Crystal  System  Theory  Remark  Lowest principal static permittivity  Middle principal static permittivity  Highest principal static permittivity
perovskite-phase BaTiO<sub>3</sub> with Bi occupying 4 of the Ba sites and Sc occupying 4 of the Ti sites in 8 formula units  one SQS, stress-free, space group Cc, pseudocubic axes a ≤ b ≤ c, single domain at 0 K and fixed strain  DFT (PBEsol)  the same calculation in r2SCAN+rVV10 missed its lab check; the cell is polar, so this may be a frozen ferroelectric's response  20.9  48.1  54.6